First-principles data

1. 3C-SiC, boron–phosphorus defect pair (B_C–P_Si), 3C polytype, charge 0, C3v symmetry, atom: the defect's B, with 1 P and 3 Si as neighbours: PBEsol at r2SCAN's lattice single-atom (Einstein) wavenumber (stiffest axis, with all other atoms held) 810 cm-1